1. Ga vacancy near the interface of Al2O3 on GaN(0001), in GaN, 4.2 Å from interface 2 (GaN (000-1), N face, against Al2O3), 4 N neighbours: HSE06 (remark: one site in one model; this method missed its lab check) vertical transition level relative to the valence band maximum of GaN, q = -1 → -2 2.45 eV, lattice relaxation energy following the vertical -1 → -2 transition 0.65 eV, vertical transition level relative to the valence band maximum of GaN, q = -2 → -1 1.23 eV, lattice relaxation energy following the vertical -2 → -1 transition 0.57 eV, ΔQ between the relaxed geometries of charge states -1 and -2 1.8 amu^½ Å
2. α-quartz SiO2 (P3221, No. 154), Al–F defect pair (Al_Si–F_O), charge +1, spin 1/2, about C1 symmetry, nucleus: O with 2 Si at 1.60 to 1.62 Å, 5.03 Å from the atom with the most spin: r2SCAN on HSE06 geometries (remark: HSE06, which gave the structure, may spread the hole too far; in a test radical the isotropic part was over 25% off the all-electron value) ¹⁷O isotropic hyperfine coupling constant -5.43 MHz, ¹⁷O dipolar hyperfine coupling T (A∥ = a_iso + 2T) -4.23 MHz
3. PH3 over Ru(0001) partly covered by a (2×2) O adlayer of one-quarter monolayer in hcp threefold hollows, molecularly adsorbed at 0.99 per nm²: r2SCAN+rVV10 (remark: at best metastable, as a reacted form is lower in r2SCAN+rVV10) deformation energy of the surface 0.04 eV, deformation energy of the adsorbate 0.08 eV, interaction energy of the strained adsorbate and surface in the distortion/interaction analysis -2.14 eV, ΔEc,nl on adsorption (nonlocal dispersion term) -0.28 eV, change in zero-point energy upon adsorption 0.11 eV, highest adsorbate harmonic frequency 2416 1/cm
4. F-doped silicon oxide (SiOF) with 7 at.% F (amorphous Si36F8O68 model), reaction Si-F + HF → Si-F + HF of one molecule with one Si-F bond, at one 1.58 Å bond picked for a low transition state, with the attacked Si bonded to F at 1.58, O at 1.60, O at 1.61 and O at 1.61 Å, and the leaving F to Si at 1.58 Å, the 2nd of 2 such, at the transition state: r2SCAN+rVV10 (remark: the glass is a bond-switching model) magnitude of the imaginary frequency with all other glass atoms fixed 459 1/cm, internuclear distance r between the attacked silicon and the leaving fluorine 1.89 Å, interatomic distance from the attacked Si center to the F of the reacting molecule 1.83 Å, separation between the incoming molecule's F and the transferred H 1.22 Å, d(F_leaving–H_transferred) 1.11 Å
5. bare (100)-oriented copper surface, ordered monolayer of the thiol C6H6S (R-SH → RS* + ½ H2, R = phenyl), coverage 3.94 molecules nm⁻², 2 per surface cell: rev-vdW-DF2 (remark: without the metal adatoms that real thiolates bind) mean molecule–substrate bond count 4 per molecule, mean d(S_mol–Cu_surf) 2.34 Å
6. Co(0001), with a full layer of H in fcc hollows, reaction aniline → NHPh* + H* (by N-H scission), 0.84 nm² cell: rev-vdW-DF2//r2SCAN+rVV10 (remark: not checked against measurements) adsorbed-product state energy with respect to the isolated reactants 1.29 eV
7. an extra Cu atom in amorphous ZrO2, charge +1, mean over cells: PBEsol on r2SCAN geometries (remark: not checked against measurements; a learned potential made the glass) Em (10 Å, from lowest-energy site) 1.89 eV
8. rutile TiO2 with 1 Ge for Ti in 8 formula units, (110) film clamped to the lattice of RuO2, space group Cm, the ideal rutile cell's axes a ≤ b: LDA (remark: the same calculation in r2SCAN+rVV10 missed its lab check; for one orientation of the dopants; the cell is polar, so this may be a frozen ferroelectric's response; r2SCAN+rVV10 missed a lab check of how strain shifts anatase's soft mode; undoped rutile TiO2 comes out much too soft) soft phonon frequency for polarization along a 36 1/cm, soft-mode wavenumber along b 36 1/cm, ω_soft (E ∥ c) 78 1/cm, ratio of the soft-mode dielectric strength to the ionic permittivity along a 0.15, relative contribution of the soft mode to the lattice dielectric constant along b 0.15, fractional soft-mode contribution to ε_ion along c 0.55
9. alpha-SnO, missing O atom, charge 0, atom: O with 4 Sn at 2.22 to 2.24 Å, 2.7 Å from the defect: r²SCAN (remark: the vacancy's electrons may be shared out unevenly) ground-state Bader charge of O -1.32 e, shift in the QTAIM atomic charge of O from its value in the defect-free crystal 0.00 e
10. methylated silica glass (SiCOH) with equal numbers of methyl groups and Si atoms (simulation cell Si22C22O33H66), one N2 molecule, closest guest–host pair N···H at 2.46 Å, in one cell's bottleneck centred 1.81 Å from the nearest atom of the glass without the guest: transition-state theory on r2SCAN+rVV10 (remark: not checked against measurements; the glass is a bond-switching model; one of the path's saddles is unconfirmed, so the barrier may be too low; uncertain by an order of magnitude or more; a real film may be far more permeable) log10(P in mol/m/s/Pa) for the given cell, dilute-gas regime, 25 °C -18.3, log10(P in mol/m/s/Pa) for the given cell, dilute-gas regime, 200 °C -16.9, log10(P in mol/m/s/Pa) for the given cell, dilute-gas regime, 400 °C -16.1
11. a free-standing (0001) film of 2 cation layers cut from wurtzite (P63mc) AlN, 2×2 cell, with 1 × (N³⁻ added on the positive face and N³⁻ taken off on the negative face) per 33 Å² cell, faces named by its polarization as cut: r2SCAN+rVV10 (remark: not checked against measurements; the film left that phase as it relaxed, and what it became depends on the search; the phase may yet survive in DFT) cation interlayer distance d_1,2, counted from the positive polar face 2.410 Å
12. ZnO, As dopant on an O site, lowest-energy configuration for each charge state: DD-r2SCAN (remark: not checked against measurements) relaxation volume of the defect with charge 0 16.1 Å³, slope of the defect formation energy versus biaxial strain in the (001) plane (tensile positive) for charge state 0 -120 meV/%, rate of change of the formation energy with uniaxial-stress tensile strain along [100], q = 0, lowest value over orientations -58 meV/%, rate of change of the formation energy with uniaxial-stress tensile strain along [100], q = 0, highest value over orientations -21 meV/%
13. β-Si3N4 (P63/m), V on Si's site, charge -1, 2 unpaired electrons: GGA-PBEsol (remark: its small supercell probably lowers the symmetry) on-site spring constant k_min of vanadium in the most compliant direction 15.5 eV/Å², on-site IFC of V (intermediate axis) 27.0 eV/Å², maximum principal value of the onsite force-constant tensor Φii of the vanadium atom 29.1 eV/Å²
14. 4H-SiC, vacancy–O defect pair (v_Si–O_i), 4H polytype, charge -1, spin 1/2, on the hexagonal site of Si, about Cs symmetry, nucleus: C with 3 Si at 1.79 Å, 3.45 Å from the atom with the most spin: HSE06 ¹³C Fermi contact term a 34.4 MHz, anisotropic ¹³C HFC A_aniso (A∥ = A_iso + 2A_aniso) 6.42 MHz, Voronoi spin population of the atom 0.069 electrons, atomic s spin population ρs (PAW sphere) 0.006 electrons, net p-electron spin within the atom's projector augmented-wave sphere 0.036 electrons
15. a 5-atom Mn cluster on bare monoclinic HfO2(-111), lowest heaped or upright form: r2SCAN+rVV10 shortest Mn-Mn bond length in the cluster 2.48 Å, shortest distance to a surface O atom 1.92 Å, qB(cluster) 1.07 e, net spin magnetization of the cluster by Hirshfeld partitioning 3.2 μB, cluster/support interaction energy with the isolated cluster kept at its adsorbed geometry (positive for attraction) 5.46 eV
16. amorphous InGaZnO_x (In/Ga/Zn molar ratio 3/1/2), In atom (bonded to 5 O; 3.68 Å from the defect) at an O vacancy holding two H (charge 0; as two H on metals; the missing O was bonded to 4 In; nearest metals In at 1.9 Å, In at 2.2 Å, In at 2.4 Å, In at 2.4 Å and Ga at 3.4 Å): r²SCAN (remark: such values missed their lab check, which had only other elements; a learned potential made the glass) indium-115 quadrupolar coupling C_Q -85 MHz, quadrupolar asymmetry parameter ηQ 0.52
17. bare (110)-oriented tungsten surface, O atom (in C8H10O2Ru; bonded to C, and to 2 W of the surface) of reacted tricarbonyl(2,3-dimethylbutadiene)ruthenium (split into C8H10O2Ru (on W) and CO (on W)), surface coverage 0.88 nm⁻²: r2SCAN+rVV10 (remark: other products may be lower) O–C bond length 1.38 Å, min. O-W bond length (to surface) 2.11 Å, longest O–W bond length to the surface 2.36 Å, height relative to the topmost heavy atom of the surface before adsorption 1.8 Å
18. 2D NbOBr2 (monolayer, NbOI2 prototype), at +4% strain along the metal-oxygen chain axis with the other axis held, uniform polarization reversal at fixed lattice: LDA (remark: not checked against measurements) switching barrier 89.58 meV per 8-atom cell
19. bare, unpassivated (110) InP: HSE06 ΔSCF on r2SCAN+rVV10 geometries (remark: its calibration, in a metal, may not carry over) In 3d5/2 binding energy (interior line, about 4 Å deep, referenced to the vacuum level, calibrated to one measured line) 449.18 eV
20. RuCl2(CO) adsorbed on Al-terminated RuAl(100): RPBE//rev-vdW-DF2 (remark: the same calculation in rev-vdW-DF2 missed its lab check) formation energy relative to Ru(s), CH4(g), H2O(g), HCl(g) and H2(g) -0.76 eV
21. bare TiN(100), reaction [C2H6N]* + RuCp2 → C5H5* + [C2H6N]Ru(C5H5) (RuCp2 = bis(cyclopentadienyl)ruthenium) at a full inhibitor layer of bis(dimethylamino)dimethylsilane (bound by SiMe2(NMe2)2 → SiC4H12N* + C2H6N*; 1.1 per nm²), less one molecule per cell,, 1.78 nm² cell, gas at 10 Pa: transition-state theory on rev-vdW-DF2//r2SCAN+rVV10 (remark: not checked against measurements; from a constrained structure, not a true saddle; with estimated vibrations) log k (base 10, k in s⁻¹) for the surface reaction from the adsorbed state at 250 °C -27.0
22. Si2CN4 (Aea2, No. 41), O interstitial, each chemical potential set to the energy per atom of the pure element: r2SCAN with HSE06 band edges (remark: a lower state may be missing; not checked against measurements) defect formation energy E^f for a mid-gap Fermi level 0.37 eV, favoured charge state with the Fermi energy at the middle of the band gap -2 e
23. B-doped 4H-SiC (P6₃mc, 1.56% of Si sites substituted, 7.6×10²⁰ cm⁻³), neutral dopants periodically arranged on hexagonal sites (4 C neighbors, symmetry 3m), undoped lattice constants from r2SCAN, SOC omitted: LAK on r2SCAN geometries (remark: not checked against measurements; another form is close in energy, and other methods may prefer it) EV − EF (undoped host with the same number of holes in jellium) 0.137 eV
24. amorphous SiOCN containing 11 atomic percent hydrogen (modeled as Si40O40N18C10H14), reaction Si-O + NH3 → Si-NH2 + H-O of one molecule with one Si-O bond, one bond chosen as representative, 1.62 Å long, coordination 3 O + 1 N at the attacked Si and 2 Si at the leaving O, angle at that O 120°: transition-state theory on r2SCAN+rVV10 (remark: not checked against measurements; the glass is a bond-switching model; the attacked bond doesn't fully break; no tunnelling or back reaction) log₁₀ A (pre-exponential factor A in s⁻¹, with zero-point correction, 25 °C) 11.8, log₁₀ of the elementary-step rate constant in s⁻¹ once the molecule has reached the bond, at 400 °C -12.0, lg r at 400 °C (reaction frequency r per bond in s⁻¹, gas uptake equilibrated at 1 bar) -14.2, log₁₀ A (pre-exponential factor A in s⁻¹, with zero-point correction, 400 °C) 11.2, log₁₀ of the elementary-step rate constant in s⁻¹ once the molecule has reached the bond, at 900 °C -2.3, lg r at 900 °C (reaction frequency r per bond in s⁻¹, gas uptake equilibrated at 1 bar) -6.0